Calculated properties

rhombohedral Nb2AuS4(0001) surface (space group R-3m, rhombohedral) / r2SCAN+rVV10 / vacuum work function: 5.94 eV
tetragonal Al3Zr11CsSb2 (space group P4/mmm, tetragonal) / r²SCAN / K_0: 54 GPa
trigonal Ga3CdY2Ge (space group P-3m1, trigonal) / GGA-PBEsol / formation enthalpy: -0.58 eV atom⁻¹
tetragonal Sr5Li10Ge4SiO20 (space group I-4, tetragonal) / r²SCAN / shear elastic modulus: 52 GPa / elastic modulus (E): 130 GPa
Y6N5F (space group C2/m) / r²SCAN / formation enthalpy: -2.12 eV atom⁻¹
Na2TaNbTe4 (space group Pmmn), (120) surface / r2SCAN+rVV10 (remark: perhaps lowered by a distortion) / specific surface energy: 0.69 J/m^2
tetragonal AgYTe2(001) surface (space group P-421m, tetragonal) / r2SCAN+rVV10 / specific surface energy: 0.51 J/m^2
monoclinic Ir9O (space group C2/m, monoclinic) / r²SCAN / formation enthalpy: 0.09 eV atom⁻¹
trigonal In6Ga6O23As2 (space group P321, trigonal) / r2SCAN+rVV10 / shear elastic modulus: 58 GPa / elastic modulus (E): 152 GPa
trigonal GaLiSe2(11-20) surface (space group P3m1, trigonal) / r2SCAN+rVV10 / specific surface energy: 0.28 J/m^2
orthorhombic MgCs2Te2(100) surface (space group Ibam, orthorhombic) / r²SCAN / specific surface energy: 0.18 J/m^2
monoclinic V2BeF12 (space group P21, monoclinic) / r2SCAN+U+rVV10 / magnetic moment: 0.00 μB per atom
orthorhombic Y2TeO6 (space group P212121, orthorhombic) / r²SCAN / K_0: 142 GPa
ZnInGaO4 (space group P2/m) / r²SCAN / volume: 12.0 Å³ per atom
monoclinic ZrHfN2IBr (space group Pm, monoclinic) / HSEsol / volume: 23.4 Å³ per atom
monoclinic Cu4Si4As4SeS3 (space group Pm, monoclinic) / HSE / magnetic moment: 0.00 μB per atom
monoclinic VAlLi3S4 (space group P21/m, monoclinic) / r2SCAN+rVV10 / density: 2.41 g/cm3 / formation energy with respect to competing phases: 134 meV per atom / cohesive energy: 4.19 eV atom⁻¹
chalcopyrite CdGeAs2 / HSEsol / volume: 24.5 Å³ per atom
Zr3Cu4Sn4 (space group I-42m), neutral Cu vacancy, Cu-rich / r²SCAN / E_f: 1.26 eV
KW19N30 (space group P-6) / r²SCAN / volume: 11.7 Å³ per atom
orthorhombic TaSr2N3 (space group Cmcm, orthorhombic) / r²SCAN / shear elastic modulus: 43 GPa / elastic modulus (E): 114 GPa
cubic IrVSi(210) surface (space group F-43m, cubic) / r²SCAN / vacuum work function: 4.47 eV
tetragonal Hg2SeS (space group P-4m2, tetragonal), neutral selenium monovacancy, Se-rich limit / r2SCAN+rVV10 / E_f: 1.41 eV
monoclinic V2Ti4TlO4N4 (space group P21, monoclinic) / r²SCAN / magnetic moment: 0.00 μB per atom
hexagonal Ga6La2Ca(11-21) surface (space group P6/mmm, hexagonal) / r²SCAN / vacuum work function: 3.72 eV
RbReO4 (space group Pbcn), (010) surface / r²SCAN / specific surface energy: 0.12 J/m^2
monoclinic CoMnC(31-1) surface (space group P21/c, monoclinic) / r²SCAN / specific surface energy: 1.98 J/m^2
monoclinic Pt9Co2 (space group C2/m, monoclinic) / r²SCAN / density: 19.20 g/cm3 / formation energy with respect to competing phases: 13 meV per atom / cohesive energy: 5.60 eV atom⁻¹ / DOS at the Fermi level: 0.96 per eV per atom
tetragonal PdNb8Si2Sb4 (space group I-42m, tetragonal) / r²SCAN / magnetic moment: 0.00 μB per atom
B3 BeTe / r²SCAN / density: 5.01 g/cm3 / formation energy with respect to competing phases: -465 meV per atom / cohesive energy: 3.50 eV atom⁻¹; vs experiment: density = 5.09 g/cm³ (zincblende, calculated density), cohesive energy = 661 kJ/mol, or 3.43 eV per atom (heats of formation)
LSO (Lu2SiO5) / r²SCAN / density: 7.42 g/cm3 / formation energy with respect to competing phases: -10 meV per atom / cohesive energy: 7.06 eV atom⁻¹; vs experiment: density = 7.4 g/cm³ (298 K, Ce-activated)
monoclinic Al2Y4O9 / HSE / calculated direct band gap: 6.08 eV